Simulation summary

As2Se3 glass, reaction As-Se + HCl → As-Cl + H-Se of one molecule with one As-Se bond, one 2.41 Å bond taken as typical, in a 93° As–Se–As linkage with 3 Se on the attacked As and 2 As on the leaving-group Se, once the product has formed by r2SCAN+rVV10 (remark: a learned potential made the glass) → Bader charge on the attacked As atom 0.68 e, net atomic charge of the leaving Se from Bader analysis -0.06 e, Bader effective charge of the Cl atom originating from the molecule -0.52 e, partial charge (Bader) on the transferred H -0.06 e